Formula  Space group  System  Theory  Remark  Result
LaLuCu2O2Se2  P4mm  -2.4% uniaxial strain along [100], other dimensions held  PBEsol  doubtful  ⟨ε_∞⟩ 8.603; directionally averaged long-wavelength refractive index 2.933
NaAlPb2O6  R3, rhombohedral  at the lattice parameters of NaFePb2O6  PBEsol  -  minimum optical phonon frequency ω_min at the Γ point (imaginary modes negative) 118.9 cm-1
BeCdSi2As4  I-4  -  r2SCAN  -  C13 54.72 GPa; C33 118.4 GPa; C44 59.03 GPa; Poisson's ratio (Hill) 0.245; v_L (polycrystal) 5.440 km/s; v_t (polycrystal) 3.159 km/s
WRuN2  P3m1  -  PBEsol  without LO-TO splitting  highest Γ-point phonon frequency 731 cm-1
NbV2  Fd-3m, cubic  -  mBEEF  -  density of states N(E) averaged over approximately E_F ± 0.2 eV 1.397 states/eV per atom
EuLiSF  P4/nmm, tetragonal  -  HSE06  -  minimum optical phonon frequency ω_min at the Γ point (imaginary modes negative) 79.90 cm-1
LaZnAl  Imma, orthorhombic  -  r2SCAN  -  average volume per atom 21.6 Å³ per atom
Ca2WO5  C2, monoclinic  -  HISS  -  calculated direct gap E_g,dir 5.985 eV